Calculations on a (1 0 1)-oriented Au2 Ti1 surface in No. 139 (thickness t = 6.3 Å) with HSE06 (remark: doubtful: it includes the strain energy of another functional's geometry) yield an E_surf of 1.84 J m-2.

With PBEsol, we obtain for Al substituting for In (site 1 of 2) in monoclinic InVO4 in C2/m (1 in 4) a substitution energy E_sub of -2.95 eV.